Q: What does r²SCAN with spin–orbit coupling give for NiRh4Zn2Sn (space group P4/mmm)?
A: The magnetocrystalline anisotropy constant is -0.82 MJ/m³, the magneto-crystalline anisotropy energy E_MCA is -0.57 meV per magnetic atom and the spin magnetization μ₀M is 0.25 T.

Task: estimate the r²SCAN+U+rVV10 result for K₅CrCl₈ (space group Cmmm).
Answer: hole eff. mass (c direction) 7.7 m_e and hole effective mass along a 39 m_e

Q: What does r²SCAN+rVV10 give for ordered Mg₀.₅Hg₀.₅Te (space group P4̄m2)?
A: The modulus of elasticity in shear is 13.0 GPa, the modulus of elasticity in tension is 35.2 GPa, the Poisson's ratio σ is 0.36, the density ρ is 5.86 g/cm3, the bulk modulus under hydrostatic loading is 40.5 GPa and the universal anisotropic index is 1.1.

Task: estimate the r²SCAN+rVV10 result for the 237Np nuclear gamma resonance (NGR) spectrum of Rb₃TlNp₂Te₆ (space group C2/m).
Answer: chemical isomer shift of neptunium with respect to NpAl₂ 10 mm/s

Q: What does r2SCAN meta-GGA give for Nb₄SnC₂As (space group P6̄m2)?
A: The E_form is -0.6 eV per atom.

Q: What does r2SCAN meta-GGA give for YPtZn2Ga (space group Imm2)?
A: The reflectance trough wavelength is 500 nm and the reflectance at the dip minimum is 46 %.

Task: estimate the r2SCAN meta-GGA result for TaVCo₂ (space group P4/mmm).
Answer: magnetization M 1.0 Bohr magnetons per atom

Task: estimate the r2SCAN meta-GGA result for Sr3Ag2Zn2P4 (space group P-3m1).
Answer: E_form -0.8 eV per atom